crystal	symmetry	method	formation energy referenced to the F-43m phases of InAs and AlAs [meV/atom]
cubic In3AlAs4	No. 215	LDA	7.069